Simulation summary

Q: What does PBEsol + SOC + Landauer transport give for the carbon-containing Σ = 13 (510)[001] symmetrical tilt boundary in body-centred cubic W (interstitial, 3.91 solute atoms/nm²) (remark: the same calculation in r2SCAN missed its lab check on pure metals' clean boundaries; may not be converged)?
A: The specific resistance added to the clean boundary's is 0.623 fΩ m², the specific resistance is 1.57 fΩ m², the mean electron reflection probability is 56.0 % and the Landauer conductance per area is 0.3578 ×10¹⁵ S/m².